Calculated properties

We ran r2SCAN+U on hexagonal Ti5HfO6 (space group P-6) and found that its G is 132 GPa and its modulus of elasticity is 321 GPa.